Computed values

According to HSE06, neutral Xe at an interstitial site in monoclinic Li2Cu2TeO6 (C2/m) (calculated in a cell of 33 atoms) has a calculated largest eigenvalue gap in the neighborhood of the Fermi level of 2.507 eV, a calculated energy gap between occupied and unoccupied states of 2.507 eV, a total magnetic moment per cell of 0.000 μB and a maximum spin magnetic moment on a single atom of 0.728 μB. At the HISS level, hexagonal Zr4ZnInC2 (P-6m2) shows a DOS near EF (about ±0.4 eV) of 0.379 states/eV per atom. According to PBEsol, neutral antisite Zn on the Hf sublattice in tetragonal ordered Hf0.5Zr0.5Zn (P4/mmm) (calculated in a cell of 32 atoms) has a calculated energy gap between occupied and unoccupied states of 0.000 eV. At the rMS-RPBEl level, Pb substituting for Al in cubic Fe5Al3 (Im-3m) (1/12 substitution) (remark: doubtful: the cells may be in different spin or electronic states, so their differences needn't come from the stated change) shows a DOS near EF (about ±0.4 eV) of 0.740 states/eV per atom, an electron spin polarization in an energy window around EF of -16.96 %, a total magnetic moment per cell of 15.02 μB and a maximum spin magnetic moment on a single atom of 2.368 μB. At the r2SCAN level, In substituting for Mo (next to 6 Se) in trigonal NbMo3Se4Te4 (P3m1) (1/9 substitution) (remark: doubtful: it includes the strain energy of another functional's geometry) shows an energy of substitution of 2.75 eV. According to r2SCAN+SOC, the (110) surface plane of tetragonal Ba2SrMg (P4/mmm) (15.3 Å thin film) has a DOS near EF (about ±0.2 eV) of 1.294 states/eV per atom. At the r2SCAN level, the (10-10) surface plane of hexagonal ScAuSn (P6_3mc) (7.8 Å thin film) shows a DOS near EF (about ±0.2 eV) of 0.536 states/eV per atom. According to SevenNet-l3i5 (machine-learned potential), monoclinic KGeF2Cl (P2_1/m) has a modulus of rigidity (Hill average) of 5.24 GPa, a Hill-averaged Young's modulus of 13.47 GPa, a Poisson's ratio νH in the Hill approximation of 0.286, a polycrystalline longitudinal elastic wave velocity vl of 2.557 km/s, an aggregate shear-wave velocity VS of 1.400 km/s and an elastic-constant Debye temperature TD of 163.4 K. According to PBEsol, Ag substituting for Cd (site 4 of 6) in Cd6STe5 (P3m1) (1 in 18) (remark: doubtful) has a total magnetic moment per cell of 0.476 μB and a maximum spin magnetic moment on a single atom of 0.048 μB. At the TASK level, the (110) surface plane of β-RbCuC2 (12.6 Å thin film) shows a valence band maximum below the vacuum level of 4.11 eV. At the HSE06 level, Cr substituting for vanadium in trigonal Ta2Nb3VC3 (P3m1) (1/4 substitution) shows a DOS near EF (about ±0.4 eV) of 0.264 states/eV per atom. According to HSE06, the (11-20) surface of Fe3Co5 (P3m1) (4.9 Å film) has a calculated band gap Eg of 0.00 eV. According to PBEsol, TiIr2Al8 (Immm) has a DOS near EF (about ±0.4 eV) of 0.348 states/eV per atom. At the r2SCAN level, a neutral Ti vacancy defect (site 1 of 4) in monoclinic Ti8Al3 (C2/m) (calculated in a cell of 33 atoms) shows a DOS near EF (about ±0.4 eV) of 1.011 states/eV per atom. According to HISS, the (010) surface plane of orthorhombic MgCdZnTe3 (Imm2) (6.7 Å thin film) has a calculated band gap Eg of 2.81 eV. According to MACE-MPA-0 (machine-learned potential), tetragonal Cu4ZrS4 (I-42m) has an elastic stiffness c44 of 33.88 GPa, a Poisson's ratio νH in the Hill approximation of 0.280, a polycrystalline longitudinal elastic wave velocity vl of 4.992 km/s, an aggregate shear-wave velocity VS of 2.761 km/s and an elastic-constant Debye temperature TD of 345.1 K.